DFT results

We ran r²SCAN+rVV10 on stannite CdCu<sub>2</sub>SnTe<sub>4</sub>(110) surface (outermost layer CdSnTe<sub>2</sub>, subsurface Cu<sub>2</sub>Te<sub>2</sub>, from the bulk band edges) and found that its valence band maximum below the vacuum level is 5.09 eV.

When F<sub>2</sub>Ge(010) surface (space group P2<sub>1</sub>2<sub>1</sub>2<sub>1</sub>) (outermost layer half a plane of Ge, subsurface F, F, F, F, 2 Ge and F, from the bulk band edges) is calculated with r²SCAN+rVV10, the valence band maximum below the vacuum level is 6.68 eV.

When O<sub>8</sub>PbZr<sub>3</sub>(001) surface (space group I-42m) (outermost layer 2 O, subsurface PbZr, from the bulk band edges) is calculated with HSE06, the valence band maximum below the vacuum level is 8.17 eV.

We ran r²SCAN+rVV10 on the (001) surface of C4H3KN2O4 (space group C2/c) (ending in H over CO, from the bulk band edges) and found that its valence band maximum below the vacuum level is 6.13 eV.